Calculated properties

C40 TaSi2 in P6422, -1.5% uniaxial strain along [1-100]; PET-OMAD-S (machine-learned potential); E_strain 3.124 meV per atom; σ_uniaxial (tensile > 0) -4.787 GPa
In3GaP4 in R3m, +2% uniaxial strain along [0001]; GFN1-xTB (tight binding); E_strain 3.217 meV per atom; σ_uniaxial (tensile > 0) 2.016 GPa
Al3PAs2 in I-4m2, +3.6% uniaxial strain along [001]; DFT (PBE); E_strain 7.153 meV per atom; σ_uniaxial (tensile > 0) 2.946 GPa
tungsten titanium oxide WTiO4 in Cmmm, no. 65, uniaxially strained by -1% along [100]; PET-OMAD-S (machine-learned potential); E_strain 1.599 meV per atom; σ_uniaxial (tensile > 0) -4.751 GPa
CoNi2Cu in P2/m, -2.4% uniaxial strain along [010]; EAM (force field); E_strain 4.720 meV per atom; σ_uniaxial (tensile > 0) -5.866 GPa
GeSi2O6 in C2, no. 5, -2.25% isotropic strain within the (100) plane; rigid-ion Morse (force field); E_strain 2.981 meV per atom; mean biaxial stress (tension positive) -1.618 GPa
zirconium molybdenum sulfide ZrMoS4, 2D sheet, +0.5% in-plane biaxial strain; PET-OMat-S (machine-learned potential); E_strain 0.656 meV per atom; average in-plane stress σ_2D (+ tensile, − compressive) 0.629 N/m
Cr3TaCN3 in P3m1, no. 156, uniaxially strained by +0.8% along [0001]; PET-MAD-S 1.6 (machine-learned potential); E_strain 1.113 meV per atom; σ_uniaxial (tensile > 0) 4.880 GPa
magnesium scandium carbide MgSc2C2 in P-6m2, no. 187, +1% equibiaxial strain in (0001), other strain components zero; DFT (PBE); E_strain 2.125 meV per atom; mean biaxial stress (tension positive) 2.318 GPa
BiSbSTe2 in Cm, no. 8, +1.6% isotropic strain within the (100) plane; PET-OMat-S+D3(BJ) (machine-learned potential); E_strain 2.624 meV per atom; mean biaxial stress (tension positive) 0.869 GPa
GaInAsBi in P3m1, no. 156, +1% isotropic strain within the (11-20) plane; DFT-LDA; E_strain 1.695 meV per atom; mean biaxial stress (tension positive) 1.027 GPa
Zn4S3O in P3m1, -2% biaxial strain in the (0001) plane; PBE+D3(BJ); E_strain 6.362 meV per atom; mean biaxial stress (tension positive) -3.066 GPa